Computed values

amorphous GeS2, reaction S-S + HF → S-F + H-S of one molecule with one S-S bond, at one 2.05 Å bond picked as typical, with the attacked S bonded to 1 S and 1 Ge, and the leaving S to 2 S at an angle of 107° to the bond, in the product; r2SCAN+rVV10 (remark: a learned potential made the glass); net Bader charge of the sulfur atom under attack: 0.29 e; Bader charge on the leaving S atom: 0.01 e; Bader charge of the molecule-derived F: -0.66 e; QTAIM charge of the transferred H atom: 0.02 e